When F⁻-induced Si–C bond rupture in Si(OH)3-CH2SiH3 (a molecular model of SiC or SiCO) in aqueous media (1 further explicit water, etchant at 1 mol/L, associative path) is calculated with ωB97M-V/C-PCM//B3LYP-D4 (remark: this method missed its lab check; B3LYP-D4 and ωB97M-V disagree, so the saddle may be misplaced; with so few waters the separated reactants lie too high, so the etchant seems too reactive), the ΔG‡ at 25 °C (maximum rise in G from the reactants or any prior minimum) is 104.2 kJ mol⁻¹ and the log10 k (Eyring, per bond, k in s⁻¹, 25 °C, 1 M etchant) is -5.5. We ran harmonic transition-state theory on rev-vdW-DF2 on the reaction cyclo[CH(Si)CHCHCHCH]* → (Cp)* + Si* on Si-terminated tetragonal MoSi2(112) (remark: this method missed its lab check on barriers; the surface itself rearranges) and found that its log10 of the backward rate constant in site⁻¹ s⁻¹ at 300 °C and unit coverages is 9.7.